Calculations on orthorhombic TaMoN2 (Imm2, orthorhombic) with AM05 yield a density of states within about 0.2 eV of the Fermi level of 0.348 states/eV per atom and a mean Fermi velocity of 5.014 10⁵ m/s.
Calculations on MoFeGa (I4mm) (+1.2% uniaxial strain along [001]) with AM05 (remark: doubtful) yield a volume of 12.8 Å³ per atom.
Calculations on rhombohedral InScO3 (R3c, rhombohedral) with rSCAN yield a calculated smallest direct gap of 3.466 eV.
Calculations on rhombohedral Na2MgC2O6 (R-3, rhombohedral) with LAK yield a calculated smallest direct gap of 5.508 eV.
With PBEsol, we obtain for monoclinic Zr2NbCN2 (Cm, monoclinic) (44% unlike-species pairs, Cm ordering) a formation energy of -1.05 eV per atom.
With PBEsol, we obtain for monoclinic Ta5NbC3 (Cm, monoclinic) (under biaxial strain of -1% in the (100) plane) a volume of 13.5 Å³ per atom.
With PET-OMat-S (machine-learned potential), we obtain for trigonal WNbAl10 (P312, trigonal) a lowest optical phonon at the zone centre (negative if imaginary) of 134.5 cm⁻¹.
Calculations on orthorhombic Ba2LaCu3O7 (under biaxial strain of -1% in the (001) plane) with PET-MAD-S 1.6 (machine-learned potential) yield a volume of 13.6 Å³ per atom.